diamond cubic Si [Fd-3m], In on Si's site next to In on Si's site, in its lowest form at each charge by DD-r2SCAN => relaxation volume (charge 0) 22.6 Å³, slope of the formation energy with tensile biaxial strain in the (001) plane (charge 0) -177 meV/%, slope of the formation energy with tensile strain under uniaxial stress along [110] (charge 0, minimum over orientations) -139 meV/%, slope of the formation energy with tensile strain under uniaxial stress along [110] (charge 0, maximum over orientations) -27 meV/%
monoclinic HfO₂ [P2₁/c, #14], Sr at the Hf position paired with Nb at the Hf position, most stable configuration of each charge state by DD-r2SCAN (remark: the pair may not be bound; not checked against measurements) => relaxation volume (charge -3, Fermi level at the valence band top) 19.4 Å³, relaxation volume (charge -3, Fermi level at the conduction band bottom) 15.7 Å³
4H-SiC [P6₃mc, #186], vanadium at the Si position paired with Sc at the Si position, most stable configuration of each charge state by HSEsol (remark: not checked against measurements) => relaxation volume (charge +1, Fermi level at the valence band top) 10.3 Å³, relaxation volume (charge +1, Fermi level at the conduction band bottom) 10.7 Å³, slope of the formation energy with tensile biaxial strain in the (001) plane (charge +1, Fermi level at the valence band top) -365 meV/%, slope of the formation energy with tensile strain under uniaxial stress along [100] (charge +1, Fermi level at the valence band top, minimum over orientations) -161 meV/%, slope of the formation energy with tensile strain under uniaxial stress along [100] (charge +1, Fermi level at the valence band top, maximum over orientations) -130 meV/%
β-Ga2O3 [C2/m], N on O's site next to Zr on Ga's site, in its lowest form at each charge by DD-r2SCAN (remark: not checked against measurements) => relaxation volume (charge 0) 11.2 Å³, slope of the formation energy with tensile biaxial strain in the (001) plane (charge 0) -206 meV/%, slope of the formation energy with tensile strain under uniaxial stress along [100] (charge 0) -50 meV/%
alpha-Al2O3 [R-3c], Ca on Al's site next to a vacancy of O, in its lowest form at each charge by r²SCAN (remark: not checked against measurements) => relaxation volume (charge +1, Fermi level at the valence band top) 9.5 Å³, relaxation volume (charge +1, Fermi level at the conduction band bottom) 17.5 Å³, slope of the formation energy with tensile biaxial strain in the (001) plane (charge +1, Fermi level at the valence band top) -214 meV/%, slope of the formation energy with tensile strain under uniaxial stress along [100] (charge +1, Fermi level at the valence band top, minimum over orientations) -115 meV/%, slope of the formation energy with tensile strain under uniaxial stress along [100] (charge +1, Fermi level at the valence band top, maximum over orientations) -16 meV/%